DFT results

Crystal  System  Theory  Remark  Result
threefold-coordinated Si atom with one dangling bond and three Si neighbours, near the interface between SiO$_2$ and Si(001)  0.7 Å into the Si from interface 2, total charge -1, reaction: Si-H + H in a bond of the channel → bare Si + H2  HSE06 + transition-state theory with a kT/h prefactor  one path at one site in one model; the bonds that change differ from those named; this method missed its lab check  log10 of the forward rate constant (s⁻¹) from the ZPE-corrected barrier at 125 °C 3.5; log10 of the forward rate constant (s⁻¹) from the ZPE-corrected barrier at 400 °C 7.6; decadic logarithm of the ZPVE-corrected rate constant of the reverse reaction in s⁻¹ at 125 °C 0.3; decadic logarithm of the ZPVE-corrected rate constant of the reverse reaction in s⁻¹ at 400 °C 5.7
silicon dangling bond back-bonded to three oxygen atoms near the interface of SiO$_2$ with Si$_{0.5}$Ge$_{0.5}$(001) coherently strained to Si  3.6 Å into the amorphous SiO2 from interface 2, total charge 0, reaction: Si-H + H′2 → Si-H′ + HH′  r2SCAN + transition-state theory with a kT/h prefactor  one path at one site in one model; an end point may not be fully relaxed; the same calculation in HSE06 missed its lab check  log10 of the forward rate constant (s⁻¹) from the ZPE-corrected barrier at 125 °C -16.5; log10 of the forward rate constant (s⁻¹) from the ZPE-corrected barrier at 400 °C -4.3